Simulation summary

| Compound | Symmetry | Case | Theory | Result |
|---|---|---|---|---|
| Mn3Si2 | No. 166 | - | PBEsol+DMFT | calculated band gap 0.0 eV |
| ordered Sn0.25Ge0.625Si0.125 | No. 6 | neutral vacancy on the tin sublattice (next to 2 Ge and 2 Si), 32-atom supercell | HISS | density of states within about 0.4 eV of the Fermi level 0.173 states/eV per atom |
| ScIn | No. 123 | - | r²SCAN | lattice constant a 3.231 Å; lattice constant c 4.264 Å |
| Ba2Ag2NiO2Se2 | No. 139 | antimony substitutional on selenium, 1 of 8 replaced | r²SCAN | lattice constant a 4.193 Å; lattice constant c 20.59 Å; mean distance from the doped site to its 4 nearest neighbours 2.769 Å; change in volume per atom 1.447 % |